DFT results

With r2SCAN+rVV10, we obtain for Mn substituting for Y (17-fold site) in YSi3 (space group I4/mmm) (1 in 8) a DOS within ~0.4 eV of EF of 0.347 states/eV per atom, a spin polarisation of the electronic states near the Fermi level of -2.31 %, a total magnetic moment per cell of 4.054 μB and a largest on-site spin moment of 4.070 μB. With r2SCAN meta-GGA, we obtain for a neutral Co vacancy in CoGa5 (space group I4/mcm) (24-atom cell) a DOS within ~0.4 eV of EF of 0.329 states/eV per atom. Calculations on In4Ga3AlSe8 (space group P-42m) with MS-PBEl yield a DOS within ~0.4 eV of EF of 0.131 states/eV per atom. With r2SCAN meta-GGA, we obtain for a neutral Vac_C center (next to 6 Nb) in TiNbCSn (space group P-3m1) (32-atom cell) a DOS within ~0.4 eV of EF of 0.484 states/eV per atom. With r2SCAN meta-GGA, we obtain for Cl substituting for Se (next to 2 Ga and 2 In) in In3Ga3Se8 (space group R-3m) (1 in 16) a DOS within ~0.4 eV of EF of 0.297 states/eV per atom. With mBEEF, we obtain for Hf4Ti2CN5 (space group P3m1) a DOS within ~0.4 eV of EF of 0.298 states/eV per atom. With GGA-PBEsol, we obtain for a neutral Vac_C center (site 1 of 3) in Hf5ZrC6 (space group P-3m1) (36-atom cell) a DOS within ~0.4 eV of EF of 0.162 states/eV per atom. With GGA-PBEsol, we obtain for a Fe_Ti center in Ti2Rh (space group I4/mmm) (1 in 18) a DOS within ~0.4 eV of EF of 0.745 states/eV per atom, a spin polarisation of the electronic states near the Fermi level of 7.65 %, a total magnetic moment per cell of 2.193 μB and a largest on-site spin moment of 2.139 μB. With r2SCAN meta-GGA, we obtain for a Li_Cu center in Pt2CuAl (space group P4/mmm) (1 in 8) a DOS within ~0.4 eV of EF of 0.218 states/eV per atom. With AM05, we obtain for a Co_Ni center in MgNi2P2 (space group I4/mmm) (1 in 10) a DOS within ~0.4 eV of EF of 0.464 states/eV per atom. Calculations on a Mn_Fe center (site 1 of 3) in Fe3Co2Ni3 (space group P4mm) (8.33% Mn) with GGA-PBEsol (remark: doubtful) yield a DOS within ~0.4 eV of EF of 1.212 states/eV per atom, a spin polarisation of the electronic states near the Fermi level of -32.13 %, a total magnetic moment per cell of 41.4 μB and a largest on-site spin moment of 2.641 μB. Calculations on a neutral Pt_Zn center in HfRhPtZn (space group I-4m2) (32-atom cell) with r2SCAN+SOC yield a DOS within ~0.4 eV of EF of 0.298 states/eV per atom.